NiAl(110)-supported Pt_5 cluster (bare support); r2SCAN+rVV10 (remark: this method missed its lab check; reactions weren't searched for, so a lower one may exist); energy of the surface-bond-breaking configuration relative to the lowest-energy intact configuration: -0.67 eV
Co_2/ZnO(10-10) (wurtzite, bare surface); r2SCAN+rVV10 (remark: this method missed its lab check; reactions weren't searched for, so a lower one may exist); energy of the surface-bond-breaking configuration relative to the lowest-energy intact configuration: -0.07 eV
Pd_3 on ML 1T-PtSe2; r2SCAN+rVV10 (remark: this method missed its lab check; reactions weren't searched for, so a lower one may exist); energy of the surface-bond-breaking configuration relative to the lowest-energy intact configuration: -1.14 eV
a 3-atom Fe cluster on monolayer MoTe2; r2SCAN+rVV10 (remark: this method missed its lab check; reactions weren't searched for, so a lower one may exist); energy of the surface-bond-breaking configuration relative to the lowest-energy intact configuration: -3.56 eV
GaAs(110)-supported Mn_4 cluster (bare support); r2SCAN+rVV10 (remark: this method missed its lab check; reactions weren't searched for, so a lower one may exist); energy of the surface-bond-breaking configuration relative to the lowest-energy intact configuration: -0.14 eV
Pd_3 on ML 1T-HfS2; r2SCAN+rVV10 (remark: this method missed its lab check; reactions weren't searched for, so a lower one may exist); energy of the surface-bond-breaking configuration relative to the lowest-energy intact configuration: 0.00 eV